Computed values

Within r2SCAN+U, CaNiAsO5H in P212121, No. 19 is found to have an isochoric specific heat at 298 K of 0.605 J/(g K). La4N2Se3 in C2/c was studied in r2SCAN+rVV10, where its highest phonon frequency equals 531 cm-1, its highest longitudinal phonon frequency at gamma equals 531 cm-1, its mean phonon frequency equals 186 cm-1, its Debye temperature of the mean phonon frequency equals 356 K, its widest phonon gap equals 103 cm-1 and its zero point energy equals 34.5 meV/atom.